Computed values

Q: What does DD-RSH-CAM give for the point defect Mg_i in WO3 (P2_1/c) (remark: a lower state may be missing; a further charge may be stable; this method missed its lab check)?
A: The highest stable charge state is 2 e and the lower end of the stable charge-state range is 0.00 e.

Q: What does ωB97M-V//r²SCAN+rVV10 give for an inhibitor layer of aniline (bound by aniline + F* → C6H6N* + HF) on a-SiO2 with 4.1 F/nm² (1.45 nm² periodic slab model) (remark: r2SCAN+rVV10 missed its lab check on layers' densities and losses; one patch of a glass that a learned potential made; the slab has a lower form; this layer may not form)?
A: The coverage-dependent reaction energy per added molecule (0 to 0.7 molecules per nm²) is 0.50 eV, the coverage-dependent reaction energy per added molecule (0.7 to 1.4 molecules per nm²) is 0.23 eV, the coverage-dependent reaction energy per added molecule (1.4 to 2.1 molecules per nm²) is 0.39 eV and the coverage-dependent reaction energy per added molecule (2.1 to 2.8 molecules per nm²) is 0.44 eV.

Task: estimate the r2SCAN meta-GGA result for gallium-doped wurtzite Al0.67Sc0.33N (8.33% of cation sites) ((0001) thin film, in-plane biaxial strain -2%, one Al28Sc16Ga4N48 quasirandom supercell, homogeneous ferroelectric switching along the path through the planar h-BN-like configuration) (remark: not checked against measurements).
Answer: ferroelectric switching barrier 401.4 meV per formula unit and relative energy of the reversed state (initial state = 0, dopants not redistributed) 1.5 meV per formula unit

Task: estimate the r²SCAN+rVV10 result for the reaction SiH2Cl2(g) → SiHCl2* + H* (dissociative adsorption) at the two atoms of one dimer (bare Ge and bare Ge) on bare germanium (001) wafer surface, 2×1 reconstructed (2.56 nm² simulation cell) (remark: this method missed its lab check on barriers).
Answer: activation barrier from the adsorbed state 0.49 eV, apparent barrier referenced to separated reactants 0.05 eV, reverse reaction barrier 1.73 eV and Ea,overall (largest energy increase from any state to a later one) 0.49 eV

Q: What does HSE06 on r²SCAN+rVV10 geometries give for tetragonal Hf0.5Zr0.5O2 in P42/nmc with Y at 3.12% and Ga at 3.12% of the cation sites and O vacancies at 1.56% of the O sites for charge neutrality (fully relaxed Hf15Zr15YGaO63 supercell, one special quasi-random structure) (remark: not checked against measurements)?
A: The computed band-gap energy (counting any defect levels) is 5.8 eV.

Q: What does scalar-relativistic ωB97M-V give for an isolated neutral K–Hg atom pair (lowest electronic state found, head-on collision, vs. center-of-mass energy) (remark: not checked against measurements)?
A: The minimum interatomic separation R_min in a collision at 1 eV is 2.571 angstrom, the minimum interatomic separation R_min in a collision at 3 eV is 2.212 angstrom, the minimum interatomic separation R_min in a collision at 10 eV is 1.792 angstrom, the minimum interatomic separation R_min in a collision at 30 eV is 1.455 angstrom, the minimum interatomic separation R_min in a collision at 100 eV is 1.130 angstrom and the minimum interatomic separation R_min in a collision at 300 eV is 0.871 angstrom.

Q: What does r2SCAN meta-GGA give for atomic Mo incorporated interstitially in a-C:H ([H] = 36 at.%) (charge state q = 0, arithmetic mean over cells) (remark: the glass is a bond-switching model; an electronic state is unsure)?
A: The q_Bader(Mo) at the starting point of migration is 1.36 e, the total magnetization at the starting point of the migration path is 0 μB, the nearest-neighbor distance of Mo in the initial state of migration is 1.92 angstrom and the host strain energy at the start of the migration path is 4.21 eV.

Task: estimate the r²SCAN+rVV10 result for Pd single atom on pristine 1H-phase MoS2 monolayer, free-standing (in its adsorbed configuration) (remark: this method missed its lab check).
Answer: atom-to-midplane distance of the sheet 2.81 angstrom

Q: What does transition-state theory on rev-vdW-DF2//r²SCAN+rVV10 give for the reaction Ru(tmm)(CO)3 → Ru(tmm)(CO)2* + CO (Ru(tmm)(CO)3 = tricarbonyl(trimethylenemethane)ruthenium) at a full inhibitor layer of aniline (bound by aniline + OH* → C6H6N* + H2O; 4.2 per nm²), less one molecule per cell, on amorphous HfO2 surface with an OH density of 6.7 nm⁻² (1.19 nm² surface unit cell, gas-phase pressure of 10 Pa) (remark: not checked against measurements; from a constrained structure, not a true saddle; one patch of a glass that a learned potential made; with estimated vibrations)?
A: The activation energy for reaction out of the adsorbed state from the Arrhenius equation at 250 °C is 2.45 eV, the log10 of the forward rate constant from the adsorbed state (s⁻¹) at 250 °C is -10.4 and the log10 of the reaction probability per surface collision at 250 °C is -26.0.

Q: What does r²SCAN + SOC give for In4NiLa (Cmcm) (DFT-r2SCAN optimised structure, a0 < c0 < b0)?
A: The ballistic conductance per unit area across the (001) plane is 0.405 ×10¹⁵ S/m², the ballistic conductance per unit area across the (100) plane is 0.443 ×10¹⁵ S/m², the ballistic conductance per unit area across the (010) plane is 0.301 ×10¹⁵ S/m², the ballistic conductance per unit area across the (110) plane is 0.434 ×10¹⁵ S/m², the ballistic conductance per unit area across the (101) plane is 0.425 ×10¹⁵ S/m² and the ballistic conductance per unit area across the (011) plane is 0.385 ×10¹⁵ S/m².

Task: estimate the HSE06 hybrid DFT result for amorphous oxide of indium, tungsten and zinc, metal atomic ratio 3:1:2 (remark: a learned potential made the glass; not checked against measurements).
Answer: ⟨me*⟩ 0.365 m₀

Task: estimate the r2SCAN meta-GGA result for an In atom (bonded to 5 O; to 6 O without the defect; 2.17 Å from the defect) at an O vacancy (charge 0; the missing O was bonded to 4 In; nearest metals In at 1.8 Å, In at 2.2 Å, In at 2.9 Å, In at 3.0 Å and In at 3.1 Å) in amorphous In2O3 (remark: not checked against measurements; a learned potential made the glass; it may ionize in a larger cell; includes a lasting rearrangement of the glass; with the core hole its sign may differ).
Answer: initial-state contribution to the In 1s binding energy shift from the average over In atoms in the defect-free film 0.45 eV and initial-state indium 1s core-electron binding energy minus that of the same atom without the defect 0.44 eV